Computed values

crystal	system	method	remark	quadrupole coupling constant C_Q of ¹¹⁵In [MHz]
reduced-density amorphous InGaZnO4 (ρ = 4.75 g cm⁻³)	In atom (bonded to 6 O at 2.08 to 2.39 Å), defect-free, quenched sample 2	LAK on r2SCAN geometries	such values missed their lab check, which had only other elements; a learned potential made the glass; the sign means little, as η is near 1	294